Calculated properties

Compound & Symmetry & System & Theory & Result \\
\hline
YGa3N4 & Pc & at the lattice parameters of InGa3N4 & PBE & ⟨d_NN⟩ 1.969 Å; mean distance d_avg of the 4 nearest atoms from the Y site 2.205 Å \\
Ba2ZrTe4 & I4/mmm & (001)-plane biaxial strain: -2.4%, cell clamped out of plane & PBEsol & ⟨d_NN⟩ 2.930 Å; minimum first-shell distance around Zr 2.686 Å; maximum first-shell bond length around zirconium 2.910 Å \\
CaAgOF & P4/nmm & at the lattice parameters of PbAgOF & PBE & ⟨d_NN⟩ 2.481 Å; mean distance d_avg of the 4 nearest atoms from the Ca site 2.374 Å \\
LuNbC2 & R-3m & on the lattice of ScNbC2 & PBEsol & ⟨d_NN⟩ 2.226 Å; mean distance d_avg of the 6 nearest atoms from the Lu site 2.324 Å \\